Y2MgMnO6 (C2/m) was studied in r2SCAN+U shifted to the HSE06 gap, where its direct optical absorption onset E_onset at 1 μm⁻¹ equals 4.40 eV, its theoretical absorption onset energy minus bandgap equals 0.17 eV, its direct optical absorption onset E_onset at 10 μm⁻¹ equals 4.60 eV, its coefficient of direct absorption for 589 nm light equals 0.00 per μm and its ideal solar cell efficiency for a 0.5 μm thick absorber with direct absorption only equals 0.0 %.

Within r2SCAN shifted to the HSE06 gap, m-lanthanum vanadate is found to have a direct optical absorption onset E_onset at 1 μm⁻¹ of 5.25 eV, a theoretical absorption onset energy minus bandgap of 0.10 eV, a direct optical absorption onset E_onset at 10 μm⁻¹ of 5.43 eV, a coefficient of direct absorption for 589 nm light of 0.00 per μm and an ideal solar cell efficiency for a 0.5 μm thick absorber with direct absorption only of 0.0 %.

C11H14Cl2O (P2_1) was studied in r2SCAN+rVV10 shifted to the HSE06 gap, where its direct optical absorption onset E_onset at 1 μm⁻¹ equals 4.69 eV, its theoretical absorption onset energy minus bandgap equals 0.05 eV, its direct optical absorption onset E_onset at 10 μm⁻¹ equals 5.09 eV, its coefficient of direct absorption for 589 nm light equals 0.00 per μm and its ideal solar cell efficiency for a 0.5 μm thick absorber with direct absorption only equals 0.0 %.

Within r2SCAN+rVV10 shifted to the HSE06 gap, orthorhombic NH4H2PO4 is found to have a direct optical absorption onset E_onset at 1 μm⁻¹ of 8.05 eV, a theoretical absorption onset energy minus bandgap of 0.88 eV, a direct optical absorption onset E_onset at 10 μm⁻¹ of 9.06 eV, a coefficient of direct absorption for 589 nm light of 0.00 per μm and an ideal solar cell efficiency for a 0.5 μm thick absorber with direct absorption only of 0.0 %.

C12H10N2O4S (P-1) was studied in r2SCAN+rVV10 shifted to the HSE06 gap, where its direct optical absorption onset E_onset at 1 μm⁻¹ equals 3.14 eV, its theoretical absorption onset energy minus bandgap equals 0.08 eV, its direct optical absorption onset E_onset at 10 μm⁻¹ equals 3.27 eV, its coefficient of direct absorption for 589 nm light equals 0.00 per μm and its ideal solar cell efficiency for a 0.5 μm thick absorber with direct absorption only equals 3.0 %.

Within r2SCAN shifted to the HSE06 gap, Li2CaSnF8 (I-4) is found to have a direct optical absorption onset E_onset at 1 μm⁻¹ of 7.44 eV, a theoretical absorption onset energy minus bandgap of 0.20 eV, a direct optical absorption onset E_onset at 10 μm⁻¹ of 7.76 eV, a coefficient of direct absorption for 589 nm light of 0.00 per μm and an ideal solar cell efficiency for a 0.5 μm thick absorber with direct absorption only of 0.0 %.

Within r2SCAN shifted to the HSE06 gap, Sr2PdSn2O8 (C2/m) is found to have a direct optical absorption onset E_onset at 1 μm⁻¹ of 3.92 eV, a theoretical absorption onset energy minus bandgap of 0.09 eV, a direct optical absorption onset E_onset at 10 μm⁻¹ of 4.14 eV, a coefficient of direct absorption for 589 nm light of 0.00 per μm and an ideal solar cell efficiency for a 0.5 μm thick absorber with direct absorption only of 0.1 %.

LiBaYO3 (Cmcm) was studied in r2SCAN shifted to the HSE06 gap, where its direct optical absorption onset E_onset at 1 μm⁻¹ equals 4.92 eV, its theoretical absorption onset energy minus bandgap equals 0.38 eV, its direct optical absorption onset E_onset at 10 μm⁻¹ equals 6.46 eV, its coefficient of direct absorption for 589 nm light equals 0.00 per μm and its ideal solar cell efficiency for a 0.5 μm thick absorber with direct absorption only equals 0.0 %.

Within r2SCAN shifted to the HSE06 gap, Na5Pr4Si4O16F (I-4) (remark: 4f levels left out) is found to have a direct optical absorption onset E_onset at 1 μm⁻¹ of 6.62 eV, a theoretical absorption onset energy minus bandgap of 0.38 eV, a direct optical absorption onset E_onset at 10 μm⁻¹ of 7.32 eV, a coefficient of direct absorption for 589 nm light of 0.00 per μm and an ideal solar cell efficiency for a 0.5 μm thick absorber with direct absorption only of 0.0 %.

MgSeO4 (Cmcm) was studied in r2SCAN shifted to the HSE06 gap, where its direct optical absorption onset E_onset at 1 μm⁻¹ equals 5.78 eV, its theoretical absorption onset energy minus bandgap equals 0.44 eV, its direct optical absorption onset E_onset at 10 μm⁻¹ equals 6.61 eV, its coefficient of direct absorption for 589 nm light equals 0.00 per μm and its ideal solar cell efficiency for a 0.5 μm thick absorber with direct absorption only equals 0.0 %.

Ruddlesden–Popper Li2SrTa2O7 (Cmcm) was studied in r2SCAN shifted to the HSE06 gap, where its direct optical absorption onset E_onset at 1 μm⁻¹ equals 4.79 eV, its theoretical absorption onset energy minus bandgap equals 0.93 eV, its direct optical absorption onset E_onset at 10 μm⁻¹ equals 5.06 eV, its coefficient of direct absorption for 589 nm light equals 0.00 per μm and its ideal solar cell efficiency for a 0.5 μm thick absorber with direct absorption only equals 0.0 %.

Within r2SCAN shifted to the HSE06 gap, CsGaBP2O8(OH) (P2_1/c) is found to have a direct optical absorption onset E_onset at 1 μm⁻¹ of 7.63 eV, a theoretical absorption onset energy minus bandgap of 0.74 eV, a direct optical absorption onset E_onset at 10 μm⁻¹ of 8.49 eV, a coefficient of direct absorption for 589 nm light of 0.00 per μm and an ideal solar cell efficiency for a 0.5 μm thick absorber with direct absorption only of 0.0 %.

Within r2SCAN+U shifted to the HSE06 gap, NaAcCoO4 (P2_1/m) is found to have a direct optical absorption onset E_onset at 1 μm⁻¹ of 3.19 eV, a theoretical absorption onset energy minus bandgap of 0.04 eV, a direct optical absorption onset E_onset at 10 μm⁻¹ of 3.56 eV, a coefficient of direct absorption for 589 nm light of 0.00 per μm and an ideal solar cell efficiency for a 0.5 μm thick absorber with direct absorption only of 2.9 %.

Within r2SCAN shifted to the HSE06 gap, BaH2P2O6·2H2O (C2221) is found to have a direct optical absorption onset E_onset at 1 μm⁻¹ of 7.40 eV, a theoretical absorption onset energy minus bandgap of 0.37 eV, a direct optical absorption onset E_onset at 10 μm⁻¹ of 7.53 eV, a coefficient of direct absorption for 589 nm light of 0.00 per μm and an ideal solar cell efficiency for a 0.5 μm thick absorber with direct absorption only of 0.0 %.

Li4Mn3O7 (P-1) was studied in r2SCAN+U shifted to the HSE06 gap, where its direct optical absorption onset E_onset at 1 μm⁻¹ equals 3.06 eV, its theoretical absorption onset energy minus bandgap equals 0.31 eV, its direct optical absorption onset E_onset at 10 μm⁻¹ equals 4.03 eV, its coefficient of direct absorption for 589 nm light equals 0.00 per μm and its ideal solar cell efficiency for a 0.5 μm thick absorber with direct absorption only equals 3.6 %.

CsYCd2Br8 (C2/m) was studied in r2SCAN+rVV10 shifted to the HSE06 gap, where its direct optical absorption onset E_onset at 1 μm⁻¹ equals 4.24 eV, its theoretical absorption onset energy minus bandgap equals 0.28 eV, its direct optical absorption onset E_onset at 10 μm⁻¹ equals 4.91 eV, its coefficient of direct absorption for 589 nm light equals 0.00 per μm and its ideal solar cell efficiency for a 0.5 μm thick absorber with direct absorption only equals 0.0 %.

Within r2SCAN+rVV10 shifted to the HSE06 gap, CsRbSe (Pnma) is found to have a direct optical absorption onset E_onset at 1 μm⁻¹ of 3.20 eV, a theoretical absorption onset energy minus bandgap of 0.25 eV, a direct optical absorption onset E_onset at 10 μm⁻¹ of 3.91 eV, a coefficient of direct absorption for 589 nm light of 0.00 per μm and an ideal solar cell efficiency for a 0.5 μm thick absorber with direct absorption only of 2.7 %.

CsNi(SCN)3 (P21/c) was studied in r2SCAN shifted to the HSE06 gap, where its direct optical absorption onset E_onset at 1 μm⁻¹ equals 3.62 eV, its theoretical absorption onset energy minus bandgap equals 0.22 eV, its direct optical absorption onset E_onset at 10 μm⁻¹ equals 3.89 eV, its coefficient of direct absorption for 589 nm light equals 0.00 per μm and its ideal solar cell efficiency for a 0.5 μm thick absorber with direct absorption only equals 1.0 %.

Within r2SCAN shifted to the HSE06 gap, YScIn2O6 (R3) is found to have a direct optical absorption onset E_onset at 1 μm⁻¹ of 4.50 eV, a theoretical absorption onset energy minus bandgap of 0.18 eV, a direct optical absorption onset E_onset at 10 μm⁻¹ of 5.12 eV, a coefficient of direct absorption for 589 nm light of 0.00 per μm and an ideal solar cell efficiency for a 0.5 μm thick absorber with direct absorption only of 0.0 %.

Within r2SCAN+rVV10 shifted to the HSE06 gap, BaSrS2 (P6_3/mmc) is found to have a direct optical absorption onset E_onset at 1 μm⁻¹ of 3.56 eV, a theoretical absorption onset energy minus bandgap of 0.46 eV, a direct optical absorption onset E_onset at 10 μm⁻¹ of 3.79 eV, a coefficient of direct absorption for 589 nm light of 0.00 per μm and an ideal solar cell efficiency for a 0.5 μm thick absorber with direct absorption only of 0.9 %.

reidite (zirconium orthosilicate) (I4_1/a) was studied in r2SCAN shifted to the HSE06 gap, where its direct optical absorption onset E_onset at 1 μm⁻¹ equals 6.09 eV, its theoretical absorption onset energy minus bandgap equals 0.10 eV, its direct optical absorption onset E_onset at 10 μm⁻¹ equals 6.15 eV, its coefficient of direct absorption for 589 nm light equals 0.00 per μm and its ideal solar cell efficiency for a 0.5 μm thick absorber with direct absorption only equals 0.0 %.

RbCdScS3 (P2_1/m) was studied in r2SCAN+rVV10 shifted to the HSE06 gap, where its direct optical absorption onset E_onset at 1 μm⁻¹ equals 3.49 eV, its theoretical absorption onset energy minus bandgap equals 0.29 eV, its direct optical absorption onset E_onset at 10 μm⁻¹ equals 3.71 eV, its coefficient of direct absorption for 589 nm light equals 0.00 per μm and its ideal solar cell efficiency for a 0.5 μm thick absorber with direct absorption only equals 1.4 %.

Within r2SCAN shifted to the HSE06 gap, ScSnO2F (P4mm) is found to have a direct optical absorption onset E_onset at 1 μm⁻¹ of 3.61 eV, a theoretical absorption onset energy minus bandgap of 0.61 eV, a direct optical absorption onset E_onset at 10 μm⁻¹ of 4.33 eV, a coefficient of direct absorption for 589 nm light of 0.00 per μm and an ideal solar cell efficiency for a 0.5 μm thick absorber with direct absorption only of 0.7 %.

Within r2SCAN+rVV10 shifted to the HSE06 gap, C8H5F (P21/c) is found to have a direct optical absorption onset E_onset at 1 μm⁻¹ of 4.59 eV, a theoretical absorption onset energy minus bandgap of 0.09 eV, a direct optical absorption onset E_onset at 10 μm⁻¹ of 4.65 eV, a coefficient of direct absorption for 589 nm light of 0.00 per μm and an ideal solar cell efficiency for a 0.5 μm thick absorber with direct absorption only of 0.0 %.